Simulation summary

| crystal | case | method | remark | defect formation energy (DFE) at the electrode's E<sub>F</sub>, w.r.t. C(graphite) and molecular O<sub>2</sub> [eV] |
|---|---|---|---|---|
| C-for-O substitution in the TiN(001)/a-ZrO<sub>2</sub>/TiN(001) stack (excess O: 5.2 nm⁻²) | mixed Ti/Zr site (1 Ti, 2 Zr), 1.0 Å from the electrode's outermost plane at interface 1, 8.6×10¹³ cm⁻² | DFT (r2SCAN) | one site in one model; the defect moves or rebonds away from this site; includes another atom's leaving its site; includes a wider rearrangement of the stack; not checked against measurements | 6.31 |